Calculations on an O atom (bonded to 4 In at 2.11 to 2.39 Å) in amorphous In-Ga-Zn-O (In:Ga:Zn = 10:1:1) (defect-free, melt-quenched sample 5) with r2SCAN with semicore states (remark: such values missed their lab check; a learned potential made the glass) yield a C_Q (e²qQ/h) of ¹⁷O of 4.13 MHz.
Calculations on gaseous GaH2(OtBu) (name: (tert-butoxo)dihydridogallium) with binary-encounter-Bethe (BEB) theory on Hartree-Fock orbitals with an ωB97M-V threshold (remark: this method missed its lab check) yield a σ$_{max}$ (total electron-impact ionization) of 15.5 Å².
Calculations on the gas-phase reaction Al(CH$_{3}$CH(CH$_{3}$)O)(CH$_{3}$)$_{2}$ + O → Al(CH$_{3}$CH(CH$_{2}$)O)(CH$_{3}$)$_{2}$ + OH, an abstraction with ωB97M-V//ωB97X-D3(BJ) (remark: this method missed its lab check on activation energies; the saddle lies below the separated products) yield an enthalpy of activation at 298 K (triplet pathway, from separated reactants) of -130.1 kJ mol⁻¹.
With RPBE, we obtain for the silicon dangling-bond defect with one germanium, one oxygen and one silicon neighbor close to the interface of SiO$_{2}$ on Si$_{0.5}$Ge$_{0.5}$(001) strained to the silicon lattice constant (0.7 Å into the Si0.5Ge0.5 from interface 2, total charge 0, reaction: Si• + H2O → Si-OH + H) (remark: one path at one site in one model; the released atom ends up bonded, not free; the bonds that change differ from those named; only one step of a longer route, starting from an intermediate; not checked against measurements) a transition-state energy relative to the isolated neutral dangling bond and gas-phase H$_{2}$O of 1.24 eV and a final-state energy on the reaction path, measured from the unreacted neutral dangling bond and isolated H$_{2}$O of 0.47 eV.
Calculations on a Zn atom (bonded to 5 O at 1.95 to 2.18 Å) in amorphous In-Zn-O with In:Zn = 1:2 (defect-free, melt-quenched sample 4) with r2SCAN with semicore states (remark: such values missed their lab check; a learned potential made the glass) yield a C_Q(⁶⁷Zn) of 18.1 MHz.
With HSE, we obtain for V_O + H near the interface of o-Hf$_{0.5}$Zr$_{0.5}$O$_{2}$(100) on amorphous SiO$_{2}$ (offset 3.0 Å from interface no. 1 toward the interior of the orthorhombic Hf$_{0.5}$Zr$_{0.5}$O$_{2}$) (remark: one site in one model; shallow levels aren't counted; the passivant doesn't stay bonded at the defect; a nearby site is lower; a lower state of another sort isn't counted; includes a wider rearrangement of the stack; its depth differs with its charge) a stable charge state (E$_{F}$ at VBM of orthorhombic Hf$_{0.5}$Zr$_{0.5}$O$_{2}$) of 3 e and a favored charge state at E$_{F}$ = E$_{C}$ of orthorhombic Hf$_{0.5}$Zr$_{0.5}$O$_{2}$ of -1 e.
Calculations on the reaction Si3H8* → SiH3SiH2SiH2* + H* on Ru/Si-terminated CsCl-type RuSi(110) precovered with 3.1 PF3 per nm² (0.97 nm² cell) with rev-vdW-DF2 (remark: this method missed its lab check on clean surfaces' barriers; the top lies below the separated reactants or products) yield a transition-state level on the energy profile, with the gas-phase reactant as zero of -2.30 eV and a transition-state destabilization relative to the clean surface, both energies referenced to the gas (positive = less stable) of 0.83 eV.
Calculations on a N atom occupying an O lattice site paired with a Sn atom occupying an In lattice site ($\mathrm{N_{O}}$–$\mathrm{Sn_{In}}$) in ZnGaInO$_{4}$ (#10) (cation-ordered, In site with 6 O neighbours (mean 2.19 Å) and O site with 3 In + 1 Zn neighbours (mean 2.12 Å), moment 2 μB in charge state +2 and 1 μB in charge state +1, metastable configuration at charge +1) with r²SCAN (remark: one charge is never the lowest (negative U); the pair isn't bound at some charges; one charge would lose its carrier to a band; from an extrapolated curve; such values missed their lab check) yield a Franck–Condon shift d$_{FC}$ in charge state +2, from the geometry of charge state +1 of 0.56 eV and a Huang-Rhys parameter for charge state +2, from the relaxed geometry of charge state +1 of 18.
With r²SCAN, we obtain for an As atom occupying a Si lattice site paired with a N atom occupying a C lattice site ($\mathrm{As_{Si}}$–$\mathrm{N_{C}}$) in 4H-SiC (#186) (ground-state configuration in each charge state) (remark: not checked against measurements) a P$_{min}$ (q = 0), lowest principal value of the elastic dipole tensor P$_{ij}$ (P > 0 for expansion) of 0.3 eV, an intermediate principal elastic dipole component, charge 0 (sign convention: positive = expansive) of 1.6 eV and a largest principal value of the elastic dipole tensor in charge state 0 (positive for lattice expansion) of 21.7 eV.
Calculations on a C atom occupying a Si lattice site paired with a Hf atom occupying a Si lattice site ($\mathrm{C_{Si}}$–$\mathrm{Hf_{Si}}$) in alpha-quartz SiO$_{2}$ (#154) (ground-state configuration in each charge state) with DD-r2SCAN (remark: not checked against measurements) yield a P$_{min}$ (q = 0), lowest principal value of the elastic dipole tensor P$_{ij}$ (P > 0 for expansion) of -7.2 eV, an intermediate principal elastic dipole component, charge 0 (sign convention: positive = expansive) of -1.9 eV and a largest principal value of the elastic dipole tensor in charge state 0 (positive for lattice expansion) of 6.4 eV.
Calculations on the reaction O-SnI3* + H2O → O-SnI2(OH)* + HI (co-reactant's ligand exchange; following O-H* + SnI4 → O-SnI3* + HI; the grafted Sn is bonded to one O and one OH of the surface) on hydroxylated rutile SnO2(110), with 4.7 terminal OH and 4.7 bridging OH per nm² (1.29 nm² supercell) with transition-state theory on HSE06-D3(BJ)//r2SCAN+rVV10 (remark: r2SCAN+rVV10 missed its lab check on barriers; sensitive to the slab's thickness; the products lie above the transition state; the saddle may be that of another motion) yield a log10 of the pseudo-first-order rate constant (s⁻¹) for reaction of a free site with the gas at 1 Torr and 100 °C of -4.6, a log10 of the pseudo-first-order rate constant (s⁻¹) for reaction of a free site with the gas at 1 Torr and 200 °C of -2.9, a log10 of the pseudo-first-order rate constant (s⁻¹) for reaction of a free site with the gas at 1 Torr and 300 °C of -1.8, a log10 of the pseudo-first-order rate constant (s⁻¹) for reaction of a free site with the gas at 1 Torr and 400 °C of -1.0, a log10(k/s⁻¹) from the adsorbed state at 100 °C of -2.3 and a log10(k/s⁻¹) from the adsorbed state at 200 °C of 1.2.
With LDA, we obtain for ferroelectric orthorhombic ZrO$_{2}$ (space group Pca21) with 3.12% of the anion sites occupied by S (stress-free conditions, Zr$_{32}$O$_{62}$S$_{2}$ computational cell, concerted polarization reversal of the whole cell via the tetragonal state) (remark: not checked against measurements; the tetragonal structure is distorted) an energy barrier to polarisation reversal, ΔE$_{b}$ of 84.7 meV per formula unit, an energy difference between the reversed and initial states at fixed dopant positions of 0.0 meV per formula unit and a half of the polarisation reversal 2P_s along the c-axis of 62.7 μC/cm2.
With TASK, we obtain for Pd2In (Pnma) (remark: not checked against measurements) a specific Sharvin conductance, (111) plane of 0.598 ×10¹⁵ S/m² and an orientation-averaged ballistic conductance per unit area of 0.589 ×10¹⁵ S/m².
Calculations on the band of the antisymmetric C-H stretch of CH3 bonded to N (the highest in wavenumber of 3 such; 9 modes per cell) at the reacting site after the step Hf(NMe2)4 → Hf(NMe2)3* + NMe2* on Ru(0001)-(2×2)-O (hcp hollow, 1/4 ML) (cell area 1.0 nm²) with GGA-PBEsol (remark: such values missed their lab check in r2SCAN+rVV10; the product may have lower forms) yield an intensity-weighted centroid of the harmonic frequencies of 2982 cm⁻¹.
Calculations on a parallel bilayer of CdI$_{2}$-type CaCl$_{2}$ in AbC AbC stacking (stacking listed bottom to top, anions in uppercase) with optB86b-vdW (remark: not checked against measurements) yield a valence band edge referenced to the upper vacuum level of -8.147 eV and a CBM vs. vacuum (top surface) of -2.662 eV.
With rev-vdW-DF2, we obtain for the band of the symmetric Si-C stretch of CH3 bonded to Mo and Si (one mode per cell) at the reacting site after the step SiMe3(NMe2) → SiMe3* + NMe2* on clean Mo(110) surface (cell area 1.1 nm²) (remark: the product may have lower forms) an average bond length for the stretching mode of 1.932 Å.
Calculations on a free-standing (110) film of 6 cation layers cut from rutile (P42/mnm) TiO2 (2×1 cell, bare, doped with 2 Y for Ti and 1 O vacancy per 38 Å² cell, dopants in the second cation layer) with LDA on r2SCAN+rVV10 geometries (remark: not checked against measurements) yield a solution energy (taking up bixbyite Y2O3 and giving off rutile TiO2) of 0.588 eV per Y and an E$_{vac}$ offset change vs. undoped film (dopant-side face − far face) of 0.28 eV.
Calculations on intact adsorbed AsH3 on HfO$_{2}$(001) (monoclinic, aminated, 3.8 bridging NH$_{2}$ + 3.8 bridging OH per nm²) (coverage 0.95 × 10¹⁴ cm⁻²) with r2SCAN on r2SCAN+rVV10 geometries (remark: the surface is metastable, as it has a lower form) yield an adsorption-induced vacuum level shift ΔE$_{vac}$ (relative to the surface without adsorbate) of -0.22 eV.
Calculations on a free-standing 0.45 nm diameter [100] nanowire of PdSi (Pnma) (6 atoms per repeat, as Pd3Si3, 300 K, current along the wire) with PBEsol on rescaled r2SCAN geometries (remark: not checked against measurements; partly reconstructed from the ideal cut) yield a ballistic conductance at -0.2 eV relative to the Fermi level of 0.704 G₀, a ballistic conductance at -0.1 eV relative to the Fermi level of 0.0446 G₀, a ballistic conductance at +0.1 eV relative to the Fermi level of 0.128 G₀ and a ballistic conductance at +0.2 eV relative to the Fermi level of 1.43 G₀.
Calculations on an Al atom occupying a Ge lattice site paired with a N atom occupying an O lattice site ($\mathrm{Al_{Ge}}$–$\mathrm{N_{O}}$) in rutile GeO$_{2}$ (charge +4, C1 symmetry, local vibrational mode: the highest of 4 found about its light atoms) with PBEsol at r2SCAN's lattice (remark: its lab check passed, but had no case like this; the defect has a further local mode, which wasn't calculated; further local modes may be missing) yield a harmonic frequency ω of 1224 cm⁻¹.
Calculations on a vacancy on the S sublattice ($\mathrm{V_{S}}$) in 2H-MoS$_{2}$ (M$_{tot}$ = 0 μ_B at q = 0, M$_{tot}$ = 1 μ_B at q = -1) with r²SCAN (remark: may be a broken-symmetry spin state) yield a ΔQ in the one-dimensional configuration coordinate diagram (0/-1) of 1.22 amu^½ Å and a ΔR$_{max}$ between charge states 0 and -1 of 0.07 Å.
With PBEsol on HSE06 geometries, we obtain for a C atom occupying an O lattice site paired with a C atom occupying an O lattice site ($\mathrm{C_{O}}$–$\mathrm{C_{O}}$) in corundum (Al$_{2}$O$_{3}$) (charge 0, spin 1, about C1 symmetry, nucleus: Al with 5 O at 1.86 to 2.06 Å, 3.28 Å from the atom with the most spin) a ²⁷Al C$_{Q}$ of -4.75 MHz and a Voronoi atomic spin population ρ of 0.057 electrons.
With r2SCAN with semicore states, we obtain for a Zn atom (bonded to 4 O at 1.94 to 2.00 Å) in amorphous In-Ga-Zn-O (In:Ga:Zn = 1:3:2) (defect-free, melt-quenched sample 8) (remark: such values missed their lab check; a learned potential made the glass; the sign means little, as η is near 1) a C_Q(⁶⁷Zn) of 7.8 MHz.
Calculations on the elementary step W(CH$_{3}$)$_{6}$(ads) + H(ads) → W(CH$_{3}$)$_{5}$(ads) + CH$_{4}$(ads) on tetragonal WSi$_{2}$(112) (Si termination) precovered with 7.2 H nm⁻² (surface cell area 1.24 nm²) with r2SCAN+rVV10//rev-vdW-DF2 (remark: the same calculation in rev-vdW-DF2 missed its lab check on clean surfaces' barriers) yield a transition-state destabilization relative to the clean surface, both energies referenced to the gas (positive = less stable) of -0.40 eV.
Calculations on the protonolysis reaction ZrH$_{3}$Cl(g) + H$_{2}$(g) → ZrH$_{4}$(g) + HCl(g) with PBE0-D3(BJ)//ωB97X-D3(BJ) (remark: the same calculation in ωB97M-V missed its lab check on transition metals' reaction enthalpies) yield a H(products) − H(reactants) at 298 K of 211.3 kJ mol⁻¹.
With r²SCAN, we obtain for a Mg atom occupying an In lattice site paired with a vacancy on the In sublattice ($\mathrm{Mg_{In}}$–$\mathrm{V_{In}}$) in bixbyite In$_{2}$O$_{3}$ (at In sites with 6 O neighbors (average 2.18 Å) and 6 O neighbors (average 2.19 Å), spin moment 3 μB in the +1 charge state and 2 μB in the 0 charge state) (remark: the same atoms are lower as another defect; such energies were too low in their lab check) a vertical photoluminescence energy for electron capture at charge +1 of 0.98 eV.
Calculations on gaseous SiF3(NH2) (name: aminotrifluorosilane) with binary-encounter-Bethe (BEB) theory on G0W0 levels//ωB97X-D3(BJ) (remark: not checked against measurements) yield a total cross section for ionization by electron impact at 100 eV of 8.07 Å², a total cross section for ionization by electron impact at 200 eV of 7.20 Å², a total cross section for ionization by electron impact at 500 eV of 4.65 Å² and a total cross section for ionization by electron impact at 1000 eV of 2.93 Å².
With RPBE on r2SCAN geometries, we obtain for vacancy-assisted K migration in Al$_{3}$Ti (#139) (Al-substitutional, in a pair with V_Al, rich limits at Δμ$_{i}$ = 0 or zero vacancy formation energy, whichever is reached first, without other compounds) (remark: the same calculation in r2SCAN missed its lab check; diffusion in real samples may be far faster) a Ti-rich activation energy for diffusion via equilibrium vacancies of 2.51 eV and an Al-rich activation energy for diffusion via equilibrium vacancies of 3.03 eV.
Calculations on the reaction Cl* + H* → HCl(g) (recombinative desorption) at two bonded surface atoms (In-Cl and N-H) on otherwise bare InN(11$\bar{2}$0) (1.40 nm² surface cell) with r2SCAN+rVV10 (remark: not checked against measurements) yield a reaction energy ΔE$_{r}$ to the isolated products of 2.70 eV.
Calculations on the band of the scissor of GeH2 bonded to two Ge (mixed with the scissor of GeH2 bonded to Ge; one mode per cell) at the reacting site after the step Ge2H6(g) → Ge2H5* + H* (at the two atoms of one dimer (bare Ge and bare Ge)) on bare Si(001)-2×1 (cell area 2.4 nm²) with GGA-PBEsol (remark: not checked against measurements; the product may have lower forms; rough, from few k-points) yield a sum of the two in-plane components of the infrared intensity per cell of 120 km/mol.
Calculations on wurtzite-structure AlN with 4.17% of its cation sites occupied by Sb (stress-free, one Al$_{46}$Sb$_{2}$N$_{48}$ SQS, homogeneous ferroelectric reversal along the path through the layered-hexagonal nonpolar reference) with LDA (remark: not checked against measurements) yield an energy difference between the reversed and initial states at fixed dopant positions of -1.4 meV per formula unit.
With ωB97M-V//r2SCAN+rVV10, we obtain for the reaction Mg(CH3)* + F* + CH4(g) → Mg(CH3)2* + HF(g) at a top Mg atom (originally bonded to 3 O and 3 F) on fluorinated MgO(111), with 13.1 F per nm² (1.22 nm² surface cell) (remark: not checked against measurements) a ΔE$_{uptake}$ of the ligand of 3.20 eV.